Ta$_{5}$W$_{4}$B$_{2}$ (Cmmm), compare: mixture
functional: BEEF-vdW against the same mixture relaxed again
reaction energy for formation from competing phases with the BEEF-vdW functional: 21 meV/atom